DFT results

With LDA (CP2K, unrelaxed, basis: double-ζ polarised, mesh ang: 28, reach ang: 12, transmission mesh ang: 130), we obtain for a (21-30) GB in Ru (model 2) a specific resistance of 1.053 fΩ m². With r2SCAN (VASP), we obtain for O* on Pd_ML/Ru(0001) after O2 exposure (1 L, T = 350 K) an adsorption energy of the last O atoms of -0.91 eV and a mean O adsorption energy of -0.91 eV.